Simulation summary

compound; space group; case; theory; remark; result
a regular Si-Si bond with added 2 F near the interface of SiO2 on relaxed Si0.25Ge0.75(001); -; 0.7 Å into the Si0.25Ge0.75 from interface 2; HSE06 hybrid DFT; one site in one model; net spin moment (charge state +2) 0.00 μB
W5Si3; I4/mcm; W5Si3-type structure, in tension along [001], other stresses relaxed; DFT (PBEsol); -; "true tensile stress (at 1% tensile strain) 3.41 GPa; true tensile stress (at 2.5% tensile strain) 7.62 GPa; true tensile stress (at 5% tensile strain) 13.4 GPa"
CoSi2; Fm-3m, no. 225; Mg on Si's site near Si on Co's site; RPBE + defect scattering theory; not checked against measurements; residual resistivity in the dilute limit 9.60 μΩ cm per at.%
a-InGaZnO (In:Ga:Zn = 2:3:1); -; "Ga atom (neighbours O at 1.82, 1.83 and 1.83 Å; H at 1.64 Å; nearest metal Ga at 3.14 Å; 1.64 Å from the defect) at an O vacancy holding two H (charge +2; as one H on metal and a hydroxyl; the missing O was bonded to 1 In and 2 Ga; nearest metals Ga at 1.9 Å, In at 2.1 Å, Ga at 2.5 Å, In at 3.1 Å and Ga at 3.5 Å)"; LAK on r²SCAN geometries; "such values missed their lab check; a learned potential made the glass; the sign means little, as η is near 1"; "quadrupole coupling C_Q of ⁷¹Ga 7.0 MHz; field-gradient asymmetry η 0.97"
amorphous SiO2 with 4.1 OH per nm²; -; "reaction O-H* + SiH3(NsBu2) → O-SiH3* + HNsBu2 (first ligand exchange; NsBu2 = di-sec-butylamido), 1.45 nm² cell"; transition-state theory on r²SCAN+rVV10; "this method missed its lab check on barriers; one patch of a glass that a learned potential made; the products lie above the transition state"; "log10 of the rate constant of crossing the barrier in s⁻¹ (from an intermediate, 100 °C) 11.4; log10 of the rate constant of crossing the barrier in s⁻¹ (from an intermediate, 200 °C) 11.7; log10 of the rate constant of crossing the barrier in s⁻¹ (from an intermediate, 300 °C) 11.9; log10 of the rate constant of crossing the barrier in s⁻¹ (from an intermediate, 400 °C) 12.1"
Al_Si substitutional defect at the coincidence interface formed by the Si-terminated (111) surfaces of NiSi2 and zinc-blende SiC; -; solute in place of Si, 2.4 Å away from the interface plane, areal density one solute per 1.13 nm², 9:13 cell matching, rotation angle 13.9°, SiC in-plane strains of 2.9% and 2.9%; r2SCAN meta-GGA; "not checked against measurements; an idealized interface, with no sites tried inside the SiC"; segregation energy from a substitutional site in bulk NiSi2 (negative if bound) 0.21 eV
OH-terminated Si(111) (one OH per surface Si atom); -; band of the Si-O stretch of OH bonded to Hf and Si (2 modes per cell) at the reacting site after the step O-H* + HfCl4 → O-HfCl3* + HCl, A_cell = 1.2 nm²; r²SCAN+rVV10; "an idealized termination; the product may have lower forms"; "harmonic wavenumber (intensity-weighted mean) 716 cm-1; harmonic wavenumber with D in place of H 696 cm-1"
the reaction Ir(C2H4)2(acac)* → Ir(C2H4)(acac)* + C2H4* on Ir(211) precovered with 7.7 NH per nm²; -; 1.82 nm² cell, acac: acetylacetonate; harmonic transition-state theory on RPBE//rev-vdW-DF2; "the barrier may be far too high, as the path may not begin at the reactant's lowest pose; any barrier to entering the layer is left out; may be too fast, as any rise to the separated fragments isn't counted"; log10 of the reaction probability per collision from the gas (300 °C, if the layer doesn't block it) -15.3
first transition state in the aqueous cleavage of the Ti-N bond of Ti(OOH)(OH)2-NHTi(OH)3 (a cluster model of titanium nitride in peroxide) by H2O2 (keeping its O-O bond); -; "3 further explicit waters, etchant at 1 mol/L, a path on which the metal first binds the new group; at this point: Ti-O forms"; B3LYP-D4/C-PCM; -; "magnitude of the imaginary frequency 74 cm-1; angle between the forming bond and the bond to the leaving group 100 degrees"
ZnO(0001) (wurtzite, hydroxylated, 5.6 bridging OH/nm²); -; "C atom (in C4H10In; bonded to 2 H, C and In; one of 2 alike) of the adsorbed product of the step O-H* + InEt3 → O-InEt2* + C2H6, areal coverage of 0.92 per square nanometer"; r²SCAN+rVV10; "the slab has an unscreened polarization field; the product may have lower forms"; "bond length C-H 1.09 Å; bond length C-C 1.53 Å; bond length C-In 2.18 Å; height above the adsorbate-free surface's top heavy atom 2.7 Å"
Zn-doped zinc-blende BeO (41.7% of cations replaced); -; zero pressure, one Be28Zn20O48 SQS; DFT-LDA; not checked against measurements; energy relative to the wurtzite phase -17.4 meV per formula unit
HfO2/SiO2 on strained Si0.5Ge0.5(001) lattice-matched in plane to Si; -; "O atom (bonded to 2 Si at 1.67 to 1.69 Å and 1 Hf at 2.48 Å; 0.6 Å into the amorphous SiO2 from the SiO2/HfO2 interface nearest the channel's lower face) in a stack"; r²SCAN ΔSCF on HSE06 geometries; "atoms' shifts narrowly missed their lab check; one small model of the interface; the alloy is an ordered stand-in"; core-level O 1s binding-energy shift (relative to the mean line inside the amorphous SiO2 on the channel's upper face) 0.47 eV
β-Ga2O3; C2/m; Na on Ga's site, octahedral Ga site, neutral, 1e20 defects/cm³; HSE06 (partly with r²SCAN force constants) + T-matrix and Boltzmann transport; "the same calculation in r2SCAN missed its lab check; the longest shear waves are probably too slow; rough, as an atom is too loosely held to be harmonic"; mean phonon-defect scattering rate (1 THz) 11 ns⁻¹
single F adatom on the Al(110) surface; -; -; r²SCAN+rVV10; -; "distance to the nearest Al atom (at its lowest site) 1.67 Å; height above the clean surface's outermost atom (at its lowest site) 1.88 Å; Bader charge (at its lowest site) -0.92 e; magnitude of its Hirshfeld spin moment (at its lowest site) 0.00 μB"
hydroxylated m-HfO2(-111) surface (OH coverage: 2.3 nm⁻² terminal, 2.3 nm⁻² bridging); -; band of the Mo-O stretch of O bonded to Mo (one mode per cell) at the reacting site before the step O-MoF5* + H2O → O-MoF4(OH)* + HF (earlier: MoF6 binds at O-H and loses F as HF), A_cell = 1.3 nm²; rev-vdW-DF2; other bonds also changed, which the equation doesn't show; mean length of the stretching bonds 1.676 Å
hexagonal La2O3; P-3m1; Al on La's site next to a vacancy of O, charge 0, at a 4-fold site of O, C1 but nearly Cs symmetry, local vibrational mode: the highest of 2, mainly a stretch of O-Al; HSE06 at r²SCAN's lattice; "its lab check passed, but had no case like this; may lie within the host's longitudinal optical band"; harmonic wavenumber 579 cm-1
HfZrO4; Pc; N on O's site next to Sc on Hf's site, polar orthorhombic phase, Hf and Zr in alternate (001) planes, charge +3, spin 1/2, on the O site with 2 Hf and 1 Zr at a mean 2.11 Å, about C1 symmetry, nucleus: O with 2 Hf at 2.10 to 2.35 Å and 2 Zr at 2.22 to 2.23 Å, 3.61 Å from the atom with the most spin; r²SCAN on HSE06 geometries; -; "quadrupole coupling eQVzz/h of ¹⁷O 0.90 MHz; net spin on the atom (in its Voronoi cell) 0.010 electrons"
anatase TiO2; I41/amd; Ni on Ti's site, net spin 0 μB at charge 0 and 1 μB at charge -1; HSE06 hybrid DFT; the same atoms are lower as another defect; "mass-weighted displacement ΔQ between the charge states (0/-1) 1.36 amu^½ Å; largest displacement of an atom between the charge states (0/-1) 0.10 Å"
an intermediate of the gas-phase oxidative addition Ir(hfac)(CO) + CH4 → IrH(hfac)(CH3)(CO); -; "singlet, with both the old and the new bonds; hfac: hexafluoroacetylacetonate"; ωB97X-D3(BJ); -; "entropy at 298 K and 1 bar relative to the separated reactants -131.1 J/(mol K); total Hirshfeld charge on the first reactant's atoms -0.15 e"
AuAl2; Fm-3m, no. 225; Ti_Al, Δμ_i ≤ 0 and vacancy E_f ≥ 0 as the only bounds on the rich limits, no limits from other compounds; r2SCAN meta-GGA; not checked against measurements; "solution energy (Au-rich, Ti from bulk Ti) -0.24 eV; solution energy (Al-rich, Ti from bulk Ti) 0.49 eV"
gaseous SnEt3Cl; -; name: chlorotriethyltin; G0W0@ωB97X-D3(BJ)//ωB97X-D3(BJ); not checked against measurements; "binding energy of occupied level 8 (counted from the highest, with levels of like energy grouped) 15.9 eV; binding energy of occupied level 9 (counted from the highest, with levels of like energy grouped) 20.3 eV; binding energy of occupied level 10 (counted from the highest, with levels of like energy grouped) 23.9 eV; binding energy of occupied level 11 (counted from the highest, with levels of like energy grouped) 24.0 eV; binding energy of occupied level 12 (counted from the highest, with levels of like energy grouped) 24.1 eV"
Ru(0001) surface with a 1/4 ML p(2×2) oxygen adlayer in hcp hollow sites; -; "surface Ru atom (bonded to H and 9 Ru; 1.2 Å below the adsorbate-free surface's top heavy atom; one of 2 alike) beside intact adsorbed Hf(MeCp)2Me(OMe), areal coverage of 0.57 per square nanometer"; RPBE ΔSCF on r²SCAN+rVV10 geometries; "its lab check passed, but had no case like this; at best metastable, as a reacted form is lower"; "core-level Ru 3d5/2 binding energy (from the Fermi level, calibrated to one measured line) 279.54 eV; core-level Ru 3d5/2 binding-energy shift (relative to the substrate's own line) -0.45 eV"
clean Mo(110) surface; -; "band of the C-N stretch of NH bonded to C and two Mo (mixed with the bend of CH bonded to two C and two Mo; one mode per cell) at the reacting site after the step aniline → NHPh* + H* (aniline dissociates at a bond to H), A_cell = 1.1 nm²"; rev-vdW-DF2; "such values missed their lab check in r2SCAN+rVV10; the product may have lower forms"; harmonic wavenumber 1174 cm-1
amorphous gallium zinc oxide with an atomic Ga:Zn ratio of 1:2; -; "Zn atom (bonded to 4 O; 3.68 Å from the defect) at an O vacancy holding one H (charge -1; as H on metal; the missing O was bonded to 3 Ga; nearest metals Ga at 1.5 Å, Ga at 1.9 Å, Ga at 2.0 Å, Zn at 2.5 Å and Zn at 3.4 Å)"; LAK on r²SCAN geometries; "such values missed their lab check; a learned potential made the glass; it may ionize in a larger cell; metals trap two of the electrons, and in HSE06 such forms are almost never as stable as charge +1"; quadrupole coupling C_Q of ⁶⁷Zn -30.0 MHz